Q: What does r²SCAN+rVV10 give for wurtzite GaN, 180° domain wall, (11-20) wall plane (armchair polarity-inversion boundary at +2% biaxial strain across the c axis) (remark: this method missed its lab check)?
A: The expansion normal to the domain wall is 6 pm.